crystal, case, theory, remark, lower bound on the base-10 logarithm of the uptake rate on Mo(110) relative to Si3N4 at 550 °C, upper limit of log10 of the uptake rate on Mo(110) over that on Si3N4 at 550 °C
bare Mo(110) versus amorphous Si3N4 with 4.3 NH2 and 4.3 NH per nm², "initial uptake of MoCl5 after the inhibitor acetylacetone (enol) (100 Pa; a layer with a one-molecule gap in each cell wherever it stays), precursor at 10 Pa", transition-state theory on rev-vdW-DF2//r2SCAN+rVV10 (no better than guessing on published processes), "this method missed its lab check on sticking probabilities; first steps on ideal surfaces, not a film's selectivity; one patch of a glass that a learned potential made; the limits are for a further step that takes 1 s or no time; the slab has a lower form; this approach missed its lab check on selectivity; uptake on Mo(110) may be too high; uptake on Si3N4 may be too high", -2.7, 1.4